Compound & Symmetry & experiment & Theory & Result \\
\hline
Ge2MoO6 & C2/c & - & r2SCAN+U and HSE06 & electronic permittivity 3.70; ionic permittivity 7.06; refractive index 1.92; birefringence 0.097; reflectance below the gap 0.100; electronic polarisability 13.5 Å³ per formula unit \\
Ruddlesden-Popper Sr3Fe2O6 & - & - & HSE06 hybrid DFT & electronic permittivity 4.21; refractive index 2.05; birefringence 0.154; reflectance below the gap 0.119; electronic polarisability 18.8 Å³ per formula unit \\
Ca3P6O6N8 & P-3, no. 147 & - & HSE06 hybrid DFT & electronic permittivity 3.44; refractive index 1.86; birefringence 0.080; reflectance below the gap 0.090; electronic polarisability 28.2 Å³ per formula unit \\
wulfenite (PbMoO4) & - & refractive index = 2.3, size of the birefringence = 0.122 (wulfenite, at 589 nm) & r2SCAN meta-GGA & electronic permittivity 4.91; ionic permittivity 23.5; refractive index 2.22; birefringence 0.089; reflectance below the gap 0.143; electronic polarisability 12.1 Å³ per formula unit \\